Calculated properties

Calculations on a substitutional Re impurity at the In site in GaInZnO$_{4}$ (#160) (ordered model, charge +1, 3 unpaired electrons) with DFT-r2SCAN yield an on-site force constant of Re (softest direction) of 23.4 eV/Å², an on-site force constant of Re (intermediate direction) of 34.5 eV/Å² and an on-site force constant of Re (stiffest direction) of 34.5 eV/Å².